An O atom (bonded to 2 Ga and 1 Zn; 3.12 Å from the defect) at interstitial H (charge +1; as a hydroxyl; nearest metals Ga at 2.5 Å, Zn at 2.6 Å, Ga at 3.2 Å, Zn at 3.3 Å and Ga at 3.3 Å) in amorphous gallium zinc oxide with an atomic Ga:Zn ratio of 2:1 was studied in LAK on r2SCAN geometries (remark: such values missed their lab check; a learned potential made the glass; includes a lasting rearrangement of the glass), where its quadrupole coupling C_Q of ¹⁷O equals 5.27 MHz. An O atom (bonded to 3 In and 1 Ga; 2.91 Å from the defect) at an O vacancy (charge 0; the missing O was bonded to 3 In and 1 Ga; nearest metals Ga at 1.6 Å, In at 2.0 Å, In at 2.6 Å, In at 2.6 Å and In at 3.6 Å) in amorphous In-Ga-Zn oxide (In:Ga:Zn = 3:2:1) was studied in HSE06 on r2SCAN geometries (remark: such values missed their lab check; a learned potential made the glass), where its quadrupole coupling C_Q of ¹⁷O equals 1.58 MHz. Within r2SCAN, an O atom (bonded to 3 Ga; 2.77 Å from the defect) at an O vacancy holding one H (charge -1; as H on metal; the missing O was bonded to 2 Ga and 1 Zn; nearest metals Zn at 1.6 Å, Ga at 1.7 Å, Ga at 1.9 Å, Ga at 3.2 Å and Ga at 3.2 Å) in amorphous phase of In-Ga-Zn-O with 1:4:1 cation stoichiometry (remark: such values missed their lab check; a learned potential made the glass; metals trap two of the electrons, and in HSE06 such forms are almost never as stable as charge +1) is found to have a quadrupole coupling C_Q of ¹⁷O of 6.07 MHz and a field-gradient asymmetry η of 0.06. An O atom (bonded to 1 In and 2 Ga; 2.94 Å from the defect) at an O vacancy (charge +2; the missing O was bonded to 1 In and 2 Ga; nearest metals Ga at 2.2 Å, Ga at 2.4 Å, Ga at 2.8 Å, Ga at 2.8 Å and In at 2.9 Å) in amorphous indium gallium oxide with an atomic In:Ga ratio of 1:5 was studied in r2SCAN (remark: such values missed their lab check; a learned potential made the glass), where its quadrupole coupling C_Q of ¹⁷O equals 7.07 MHz and its field-gradient asymmetry η equals 0.26. An O atom (bonded to 4 In; 3.28 Å from the defect) at an O vacancy (charge 0; the missing O was bonded to 2 In and 2 Ga; nearest metals Ga at 1.5 Å, In at 1.8 Å, In at 2.2 Å, Ga at 2.5 Å and Ga at 3.7 Å) in amorphous indium gallium oxide with an atomic In:Ga ratio of 1:2 was studied in r2SCAN (remark: such values missed their lab check; a learned potential made the glass), where its quadrupole coupling C_Q of ¹⁷O equals -3.08 MHz and its field-gradient asymmetry η equals 0.45. An O atom (bonded to 1 In, 1 Ga and 1 Zn at 1.82 to 2.11 Å) in amorphous phase of In-Ga-Zn-O with 1:1:2 cation stoichiometry (quenched structure 7, no defects) was studied in HSE06 on r2SCAN geometries (remark: such values missed their lab check; a learned potential made the glass), where its quadrupole coupling C_Q of ¹⁷O equals 5.00 MHz. Within HSE06 on r2SCAN geometries, an O atom (bonded to 2 In and 2 Zn; 3.79 Å from the defect) at an O vacancy holding one H (charge -1; as H on metal; the missing O was bonded to 2 In, 1 Ga and 1 Zn; nearest metals Zn at 2.0 Å, Ga at 2.1 Å, In at 2.3 Å, In at 2.5 Å and In at 3.2 Å) in amorphous phase of In-Ga-Zn-O with 3:1:1 cation stoichiometry (remark: such values missed their lab check; a learned potential made the glass; it may ionize in a larger cell; metals trap two of the electrons, and in HSE06 such forms are almost never as stable as charge +1) is found to have a quadrupole coupling C_Q of ¹⁷O of 3.80 MHz. Within LAK on r2SCAN geometries, an O atom (bonded to 3 In and 1 Zn; 3.93 Å from the defect) at interstitial H (charge -1; as a hydroxyl; nearest metals Zn at 2.5 Å, In at 2.5 Å, In at 2.7 Å, In at 2.8 Å and In at 3.0 Å) in amorphous phase of In-Ga-Zn-O with 4:1:1 cation stoichiometry (remark: such values missed their lab check; a learned potential made the glass; metals trap two of the electrons, and in HSE06 such forms are almost never as stable as charge +1; includes a lasting rearrangement of the glass) is found to have a quadrupole coupling C_Q of ¹⁷O of 2.29 MHz. An O atom (bonded to 2 In and 2 Zn; 3.37 Å from the defect) at interstitial H (charge +1; as a hydroxyl; nearest metals Zn at 2.3 Å, In at 2.7 Å, Zn at 2.8 Å, In at 2.9 Å and Zn at 3.0 Å) in amorphous indium zinc oxide with an atomic In:Zn ratio of 1:2 was studied in HSE06 on r2SCAN geometries (remark: such values missed their lab check; a learned potential made the glass; includes a lasting rearrangement of the glass), where its quadrupole coupling C_Q of ¹⁷O equals 1.83 MHz. Within r2SCAN, an O atom (bonded to 1 Ga and 2 Zn; 3.96 Å from the defect) at an O vacancy (charge +2; the missing O was bonded to 4 Zn; nearest metals Zn at 2.1 Å, Zn at 2.4 Å, Zn at 2.6 Å, Zn at 3.0 Å and Ga at 3.2 Å) in amorphous gallium zinc oxide with an atomic Ga:Zn ratio of 1:5 (remark: such values missed their lab check; a learned potential made the glass; includes a lasting rearrangement of the glass) is found to have a quadrupole coupling C_Q of ¹⁷O of 3.32 MHz and a field-gradient asymmetry η of 0.66. Within LAK on r2SCAN geometries, an O atom (neighbours Ga at 1.94 Å (which has 4 O), Ga at 2.00 Å (4 O), In at 2.16 Å (6 O), In at 2.52 Å (6 O); 1.98 Å from the defect) at an O vacancy (charge 0; the missing O was bonded to 1 In and 2 Ga; nearest metals In at 1.6 Å, Ga at 1.8 Å, Ga at 2.1 Å, In at 2.9 Å and In at 3.6 Å) in amorphous phase of In-Ga-Zn-O with 2:3:1 cation stoichiometry (remark: such values missed their lab check; a learned potential made the glass) is found to have a quadrupole coupling C_Q of ¹⁷O of -3.15 MHz and a field-gradient asymmetry η of 0.83. An O atom (bonded to 1 In, 1 Ga and 1 Zn; 3.16 Å from the defect) at interstitial H (charge -1; as H on metal; nearest metals Zn at 1.6 Å, Zn at 1.8 Å, Zn at 2.9 Å, In at 3.3 Å and Ga at 3.5 Å) in amorphous In-Ga-Zn oxide (In:Ga:Zn = 1:2:1) was studied in r2SCAN (remark: such values missed their lab check; a learned potential made the glass; usually not the lowest form at this charge; includes a lasting rearrangement of the glass), where its quadrupole coupling C_Q of ¹⁷O equals 5.45 MHz and its field-gradient asymmetry η equals 0.35.